Calculated properties

Li₃AuI₄ (space group #139) was studied in PET-MAD-S 1.6 (machine-learned potential), where its formation enthalpy equals -1.1 eV atom⁻¹. Within DFT-LDA, InGa₂SbN₄ (space group #111) (remark: without LO-TO splitting) is found to have a top zone-centre optical mode of 578 cm^-1. Within DFT (PBE), ZrAl2Sn (space group Pmm2) (-1% uniaxial strain along [100]) is found to have an atomic volume of 20 Å3/atom. YSc2In2N5 (space group Imm2) was studied in PET-MAD-S 1.6 (machine-learned potential), where its wavenumber of the lowest-lying optical phonon at the Brillouin zone centre (negative if imaginary) equals 110.7 cm^-1. ordered Ge₀.₆₂₅Si₀.₃₇₅ (space group #8) (+1% biaxial strain in the (001) plane) was studied in HSE06@PBE, where its calculated band gap Eg equals 0.7 eV. Within DFT (PBE), B₂NP (space group #160) (remark: doubtful: the gap is so narrow that the bands may be inverted) is found to have a hole eff. mass (directional harmonic avg.) of 0.297 m₀. Within PBE+D3(BJ), Bi₂Sb₄Se₂Te₇ (space group #8) (+1.5% biaxial strain in the (100) plane) is found to have a total energy per atom referenced to zero strain of 3.170 meV atom⁻¹ and an average in-plane normal stress (+ tensile, − compressive) of 1.040 GPa. Sn₄Ge₇Si (space group #156) (+1.6% biaxial strain in the (0001) plane, other dimensions held) was studied in GFN1-xTB (tight binding), where its total energy per atom referenced to zero strain equals 5.480 meV atom⁻¹ and its average in-plane normal stress (+ tensile, − compressive) equals 1.947 GPa. Within DFT (PBEsol), Zr₃SiO₈ (space group #25) is found to have an electron effective mass of 0.56 m₀. Within WC, WMoSe₃Te (space group #156) is found to have a calculated band gap Eg of 0.6 eV. AgTlTe (space group Pnma) (+1.6% biaxial strain in the (001) plane) was studied in DFT (PBE), where its total energy per atom referenced to zero strain equals 1.291 meV atom⁻¹ and its average in-plane normal stress (+ tensile, − compressive) equals 0.441 GPa. Fe₆GaSn (space group #123) was studied in DFT (PBEsol), where its a equals 3.701 Å, its lattice constant c equals 7.229 Å, its density equals 8.777 g/cm^3, its nearest-neighbor distance averaged over all atoms equals 2.549 Å, its distance from tin to the closest atom in its first coordination shell equals 2.617 Å and its largest Sn–ligand distance in the first coordination shell equals 2.649 Å. Within rev-vdW-DF2, SnPbSeTe (space group #31) is found to have a formation enthalpy of -0.4 eV atom⁻¹. RbGaSiO4 (space group P63) (on the lattice of RbAlSiO4) was studied in DFT-LDA, where its electron effective mass equals 0.45 m₀. Within r2SCAN meta-GGA, B3 AlP is found to have an atomic volume of 20 Å3/atom. Within DFT (PBEsol), TiO₂-II (remark: without LO-TO splitting) is found to have a top zone-centre optical mode of 804 cm^-1. In the lab, TiO2 (rutile, P42/mnm) shows a highest zone-centre phonon of 826 cm⁻¹ (B2g, highest Raman-active mode). HfTi₇Si₇Ge (space group #6) was studied in r2SCAN meta-GGA, where its distance from hafnium to the closest atom in its first coordination shell equals 2.637 Å and its largest Hf–ligand distance in the first coordination shell equals 2.840 Å. Within DFT-LDA, CsCdF₃ (space group #221) (on the lattice of CsMgF3) is found to have a wavenumber of the lowest-lying optical phonon at the Brillouin zone centre (negative if imaginary) of -74.06 cm^-1, a one-third of the trace of the high-frequency dielectric tensor of 2.936, an orientationally averaged refractive index in the long-wavelength limit of 1.713 and a refractive index difference ne − no of 0.000. Within DFT (PBEsol), Ni₄Bi₃Sb (space group #187) (-1.5% uniaxial strain along [1-100]) is found to have an a of 4.010 Å, a lattice constant c of 10.40 Å, a density of 11.16 g/cm^3, a nearest-neighbor distance averaged over all atoms of 2.605 Å, a distance from antimony to the closest atom in its first coordination shell of 2.623 Å and a largest Sb–ligand distance in the first coordination shell of 2.639 Å. Within HSE06@PBE, HfZrSi₂O₈ (space group #21) (+0.5% uniaxial strain along [100]) is found to have a calculated band gap Eg of 5.5 eV. InGaO3 (space group R3c) (-3% biaxial strain in the (0001) plane) was studied in AM05 (remark: doubtful), where its hole eff. mass (directional harmonic avg.) equals 1.322 m₀. Within SCAN, zinc-blende GaSb (space group F-43m) is found to have an atomic volume of 29 Å3/atom. An atomically thin sheet of Sb₂Te₃ (+1% uniaxial strain in its plane, at right angles to a shortest lattice vector) was studied in DFT-LDA, where its EA equals 4.3 eV. Fe₉MnPtPd (space group #6) was studied in LDA (VWN), where its electronic density of states near the Fermi level (within about 0.4 eV) equals 1.210 states/eV per atom, its near-EF spin polarization equals -4.94 % and its maximum site-projected spin moment equals 2.622 Bohr magnetons.